Q: What does PET-OMat-S (machine-learned potential) give for Sr₃Al₂SnGe (Imm2)?
A: The bulk modulus is 38 GPa.

Q: What does r2SCAN give for Ni₃Fe (I4/mmm) (on the lattice of Ni3Al)?
A: The bulk modulus is 195 GPa.

Task: estimate the PET-MAD-S 1.6 (machine-learned potential) result for Rb₂NbSeCl₅ (I4mm).
Answer: bulk modulus 15 GPa

Task: estimate the PET-OMat-S+D3(BJ) (machine-learned potential) result for SnSi₃Sb₄S₄ (P1).
Answer: bulk modulus 22 GPa

Q: What does WC give for RbNa2Bi (Pmmn)?
A: The bulk modulus is 12 GPa.

Task: estimate the MACE-MPA-0 (machine-learned potential) result for CuAl₃P₂Te₂ (P4̄m2).
Answer: bulk modulus 67 GPa

Q: What does HSE06 give for V₆SnPb (Pm3̄)?
A: The bulk modulus is 182 GPa.

Task: estimate the HSE06 result for Ca₃AsBrCl₂ (P4/mmm).
Answer: bulk modulus 39 GPa